First-principles data

| Formula | Space group | Case | Theory | Remark | Energy of formation [eV] |
|---|---|---|---|---|---|
| intermetallic Rh6PtGa | C2/m | neutral Pt_Ga defect, vs. pure elements, 32 atoms/cell | HSE | doubtful: it includes the strain energy of another functional's geometry | 1.6 |
| Mg2Pb5S5Se2 | Cm | neutral Se_S defect (site 4 of 5), vs. pure elements, 42 atoms/cell | PET-OMat-S (machine-learned potential) | - | 0.1 |
| rubidium cobalt nickel sulfide Rb2Co2NiS4 | Fmmm | neutral V_Ni defect, vs. pure elements, 36 atoms/cell | HSE | doubtful: it includes the strain energy of another functional's geometry | 2.9 |
| indium telluride In3Te | R-3m | neutral H_i defect, vs. pure elements, 28 atoms/cell | GGA-PBEsol | - | 0.8 |
| BaMnO3 (barium manganite) | R3m | neutral V_Mn defect (site 3 of 3), vs. pure elements, 30 atoms/cell | r2SCAN+rVV10 | - | 8.6 |
| InAl3B2P6 | P1 | neutral V_Al defect (site 2 of 3), vs. pure elements, 24 atoms/cell | PET-OMat-S (machine-learned potential) | doubtful: the cell, or its vacuum, may be too small for this result | 2.6 |
| intermetallic PdAu2Cu4Sn5 | P3m1 | neutral Pd_Sn defect (site 5 of 5), vs. pure elements, 36 atoms/cell | DFT-LDA | doubtful: it includes the strain energy of another functional's geometry | 0.6 |
| yttrium scandium sulfide Y4ScS5 | I4/mmm | neutral V_S defect (next to 6 Y), vs. pure elements, 50 atoms/cell | BEEF-vdW | doubtful: it includes the strain energy of another functional's geometry | 4.0 |
| CaScCuS2Te | Cmcm | neutral Cu vacancy, 36-atom cell, from the pure elements | DFT-LDA | doubtful: it includes the strain energy of another functional's geometry | 0.4 |
| intermetallic TiV3 | Fm-3m | neutral Vac_V defect (next to 4 Ti and 4 V), V-rich case, periodic cell with 32 atoms | PET-OMAD-S (machine-learned potential) | - | 0.9 |
| BaRu2AsP | I4mm | neutral As vacancy, 25-atom cell, from the pure elements | MACE-MPA-0 (machine-learned potential) | - | 3.7 |
| barium rhodium germanide Ba2Rh5Ge4 | Fmmm | neutral Rh_Ge defect, vs. pure elements, 33 atoms/cell | revTPSS | doubtful: it includes the strain energy of another functional's geometry | 2.4 |
| GaAl6As6Sb | Cm | neutral As-on-Al antisite (site 2 of 6), 42-atom cell, from the pure elements | vdW-DF2 | doubtful: it includes the strain energy of another functional's geometry | 2.6 |
| strontium zinc oxide Sr2ZnO3 | Immm | neutral V_O defect (next to 2 Zn), vs. pure elements, 30 atoms/cell | r²SCAN | - | 4.7 |
| indium aluminum sulfide InAlS3 | C2/m | neutral Al_In defect, vs. pure elements, 30 atoms/cell | r2SCAN+D3(BJ)-ATM | - | -1.0 |
| intermetallic Ca2AgIn5 | I4/mmm | neutral H_i defect, vs. pure elements, 32 atoms/cell | MS-PBEl | doubtful: it includes the strain energy of another functional's geometry | 0.1 |
| intermetallic Ta2IrGa3 | P6_3/mmc | neutral V_Ga defect, vs. pure elements, 36 atoms/cell | HSE | doubtful: it includes the strain energy of another functional's geometry | 1.6 |
| W3CrCN3 | P3m1 | neutral H interstitial, 32-atom cell, from the pure elements | GGA-PBEsol | - | 0.9 |
| Na2TlInS4 | P2/m | neutral Na vacancy (site 2 of 2), 32-atom cell, from the pure elements | HSE | doubtful: it includes the strain energy of another functional's geometry | 3.6 |
| Tl2PdCuF6 | I4/mmm | neutral F interstitial, 30-atom cell, from the pure elements | PET-MAD-S 1.6 (machine-learned potential) | - | -0.3 |
| Y4SiPTe2 | P2/m | neutral P-on-Si antisite, 32-atom cell, from the pure elements | r²SCAN | - | -1.9 |
| In4AlPSb4 | Cm | neutral Al_In defect (site 4 of 4), vs. pure elements, 30 atoms/cell | r2SCAN+D4+SOC | doubtful: it includes the strain energy of another functional's geometry | 0.0 |
| molybdenum nickel silicide Mo9NiSi6 | C2 | neutral V_Si defect (next to 9 Mo and 1 Ni), vs. pure elements, 32 atoms/cell | GGA-PBEsol | - | 3.3 |
| intermetallic Sc4Pt2AgCu | R-3m | neutral V_Pt defect, vs. pure elements, 32 atoms/cell | BEEF-vdW | doubtful: it includes the strain energy of another functional's geometry | 3.4 |
| intermetallic Sr2AgGa | P2_1/m | neutral V_Ga defect, vs. pure elements, 32 atoms/cell | r²SCAN | - | 1.2 |
| MgZn6Se5Te2 | R3m | neutral V_Se defect (site 3 of 5), vs. pure elements, 42 atoms/cell | r²SCAN | - | 4.1 |
| Al8As3Sb5 | Pm | neutral As_Sb defect (site 1 of 4), vs. pure elements, 64 atoms/cell | WC | doubtful: it includes the strain energy of another functional's geometry | -0.7 |
| Sr2TeBr2 | R-3m | neutral Br_Te defect, vs. pure elements, 35 atoms/cell | r2SCAN+D3(BJ) | doubtful | 0.8 |
| TaVRuAl | F-43m | neutral Ta vacancy, 32-atom cell, from the pure elements | GGA-PBEsol | - | 2.8 |
| intermetallic MnPd3 | P6_3/mmc | neutral Pd_Mn defect, Pd-rich case, periodic cell with 24 atoms | GGA-PBEsol | - | 0.0 |
| AgIn2 | Fm-3m | neutral N interstitial, 24-atom cell, In-rich | HSE | doubtful: it includes the strain energy of another functional's geometry | 3.0 |
| iridium nickel silicide IrNiSi | P4/nmm | neutral Ir_Ni defect, vs. pure elements, 24 atoms/cell | MS-B86bl | doubtful: it includes the strain energy of another functional's geometry | 0.6 |